{"compound": "Cu2HgSnSeS3", "space_group": "Cm", "system": "Se vacancy, growth conditions giving the lowest defect formation energy", "method": "r2SCAN with HSE06 band edges", "formation energy ΔE_f with the Fermi level at the center of the bandgap [eV]": 0.75}
{"compound": "LiNb3O8", "space_group": "Cmcm", "system": "Ni at the Li position, growth conditions giving the lowest defect formation energy", "method": "r2SCAN with HSE06 band edges", "remark": "further charges may be stable", "formation energy ΔE_f with the Fermi level at the center of the bandgap [eV]": -0.34}
{"compound": "Hg3CdS4", "space_group": "I-42m", "system": "Hg vacancy, site 4d at 0 0.5 0.25, in the growth that favours it most", "method": "r2SCAN+rVV10 with HSE06 band edges", "remark": "further charges may be stable", "formation energy ΔE_f with the Fermi level at the center of the bandgap [eV]": 1.53}
{"compound": "Ag2Ti4O9", "space_group": "C2/m", "system": "Cl on O's site, site 4i at 0.48 0 0.14, in equilibrium with the phases into which the crystal would decompose", "method": "r2SCAN with HSE06 band edges", "formation energy ΔE_f with the Fermi level at the center of the bandgap [eV]": 1.84}
{"compound": "Hg2(AsO4)F", "space_group": "C2/c", "system": "H interstitial, equilibrated with the crystal's decomposition phases", "method": "r2SCAN with HSE06 band edges", "formation energy ΔE_f with the Fermi level at the center of the bandgap [eV]": -0.08}
{"compound": "Rb2Na3ReO6", "space_group": "C2/m", "system": "Mg at the Na position, Wyckoff position 4h (0, 0.17, 0.5), at the chemical potential limit most favourable to the defect", "method": "r2SCAN with HSE06 band edges", "remark": "further charges may be stable", "formation energy ΔE_f with the Fermi level at the center of the bandgap [eV]": 0.09}
{"compound": "Sr2TiO(PO4)2", "space_group": "Cc", "system": "N at the O position, Wyck. 4a, frac. coords. 0.38 0.13 0.29, most defect-favoring growth limit", "method": "r2SCAN with HSE06 band edges", "formation energy ΔE_f with the Fermi level at the center of the bandgap [eV]": 1.98}
{"compound": "GaAl2N3", "space_group": "Cm", "system": "Si at the Al position, Wyck. 2a, frac. coords. 0.67 0 0.33, most defect-favoring growth limit", "method": "r2SCAN with HSE06 band edges", "formation energy ΔE_f with the Fermi level at the center of the bandgap [eV]": -0.24}
{"compound": "Al2Si2O7", "space_group": "C2/m", "system": "O vacancy, 2c site (0, 0, 0.5), most favorable growth conditions for this defect", "method": "r2SCAN with HSE06 band edges", "remark": "further charges may be stable; The perfect crystal gains by a distortion that a defect or a carrier set off in another calculation, so it is probably unstable at 0 K, and these numbers are for the undistorted form; Its formation energy is below zero at every Fermi level, so either the crystal takes up this defect in bulk, or a competing phase that would limit it isn't listed", "formation energy ΔE_f with the Fermi level at the center of the bandgap [eV]": -0.78}
{"compound": "CaYCuTeSe2", "space_group": "Cmcm", "system": "Zr on Y's site, in the growth that favours it most", "method": "r2SCAN+rVV10 with HSE06 band edges", "remark": "further charges may be stable", "formation energy ΔE_f with the Fermi level at the center of the bandgap [eV]": 0.84}
{"compound": "Sr3P14", "space_group": "P21/c", "system": "Ge on P's site, site 4e at 0.38 0.71 0.73, in the growth that favours it most", "method": "r2SCAN with HSE06 band edges", "formation energy ΔE_f with the Fermi level at the center of the bandgap [eV]": 0.67}
{"compound": "Al17O21N3", "space_group": "P1", "system": "C at the O position, Wyck. 1a, frac. coords. 0.15 0.9 0.17, most defect-favoring growth limit", "method": "r2SCAN with HSE06 band edges", "remark": "further charges may be stable", "formation energy ΔE_f with the Fermi level at the center of the bandgap [eV]": 3.67}